First-principles data

According to r2SCAN, Al4PSb2As (space group Pmm2) has a highest zone-centre vibration of the computed cell of 389.5 cm⁻¹ and an energy of mixing from Al4PAs3 and Al4PSb3 in the Pmm2 structure of 29.62 meV/atom. At the PBEsol level, monoclinic Li2 Na1 O6 Rh3 (space group C2/m, no. 12) shows a highest zone-centre vibration of the computed cell of 569.7 cm⁻¹ and an energy of mixing from NaRhO2 and LiRhO2 in the R-3m structure of 15.85 meV/atom. At the MACE-MPA-0 (machine-learned potential) level, tetragonal Ca2 O6 Ti1 Zr1 (space group I4/m, no. 87) shows a highest zone-centre vibration of the computed cell of 798.9 cm⁻¹. At the PBEsol level, tetragonal Al1 In1 Sb2 (space group P4̄m2, no. 115) shows a highest zone-centre vibration of the computed cell of 308.4 cm⁻¹. According to Stillinger-Weber (force field), orthorhombic Cd4 Se3 Te1 (space group Pmm2, no. 25) has a highest zone-centre vibration of the computed cell of 252.5 cm⁻¹. At the PET-OMAD-S (machine-learned potential) level, a sheet of SiSe2 shows a highest zone-centre vibration of the computed cell of 485.3 cm⁻¹. According to PET-OMat-S (machine-learned potential), orthorhombic C3 Ge2 Si3 (space group Cmm2, no. 35) has a highest zone-centre vibration of the computed cell of 674.7 cm⁻¹ and an energy of mixing from Si5C3 and Ge5C3 in the P-43m structure of 25.56 meV/atom. At the SevenNet-0+D3(BJ) (machine-learned potential) level, orthorhombic Ca12 Ge3 O4 Si1 (space group Pmm2, no. 25) shows a highest zone-centre vibration of the computed cell of 375.9 cm⁻¹ and an energy of mixing from Ca3SiO and Ca3GeO in the Imma structure of -1.446 meV/atom.